We ran r2SCAN on Ru [Fm-3m, no. 225] (under [110] uniaxial tensile stress) and found that its smallest Christoffel matrix eigenvalue ρv² over all directions at 2.5% tensile strain is 118.2 GPa.
When WC [P-6m2, no. 187] (WC-type phase, under pure shear stress on (10-10) along [0001]) is calculated with r2SCAN, the effective elastic constant of the slowest sound wave at shear strain γ = 14% is 47.2 GPa.